DFT results

With unimolecular rate theory on r2SCAN-D4//PBE0-D3(BJ), we obtain for gaseous Co(CH2CHCH2)(CO)3 (10 Pa in a N2 background of 100 Pa) (remark: the same calculation in ωB97M-V missed its lab check on main-group rates) an upper-limit log10 k_tot (k_tot in s⁻¹), single-step unimolecular dissociation, all channels, 100 °C of -0.5, an upper-limit log10 k_tot (k_tot in s⁻¹), single-step unimolecular dissociation, all channels, 200 °C of 3.1, an upper-limit log10 k_tot (k_tot in s⁻¹), single-step unimolecular dissociation, all channels, 300 °C of 4.9, an upper-limit log10 k_tot (k_tot in s⁻¹), single-step unimolecular dissociation, all channels, 400 °C of 5.8 and a lower bound on decomposition temperature T_dec, defined by a total one-step unimolecular rate of 0.01 s⁻¹ of 70 °C. Calculations on H interstitial at the perfect 1/3⟨11-20⟩(0001) screw dislocation in Al1 N1 (space group P63mc) (Burgers vector 1/3⟨11-20⟩, line along ⟨11-20⟩, core structure: shuffle set, in the middle of a six-membered ring, one defect per 12.4 Å of line) with HSE06 on r2SCAN geometries (remark: the same calculation in r2SCAN missed its lab check in Si) yield a defect–dislocation interaction energy, attraction counted as positive, Fermi energy 0.27 eV above the valence band edge of 1.20 eV and a defect–dislocation interaction energy, attraction counted as positive, Fermi energy 5.28 eV above the valence band edge of 0.29 eV. With PBE0-D3(BJ), we obtain for the gas-phase reaction WO2(OiPr)2 → WO2(OH)(OiPr) + propene (remark: not checked against measurements) a 298 K reaction enthalpy of 83.6 kJ/mol and a ΔS of reaction at T = 298 K and p = 1 bar of 186 J/(mol K). With r2SCAN+rVV10, we obtain for the ligand transfer F* + AlCl(CH3)2 → CH3* + AlFCl(CH3), which hands CH3 to the added Hf atom (originally bonded to 6 F) on HfF4(100) with a single extra HfF4 formula unit (1.52 nm² slab cell) (remark: not checked against measurements) an initial-state adsorption energy E_ads (negative values indicate binding) of -1.94 eV, a reaction energy from the separated reactants to the separated products of 0.37 eV, an energy of reaction from the isolated reactants to the adsorbed products, without desorption of -1.18 eV and an energy to desorb the gaseous product of 1.55 eV.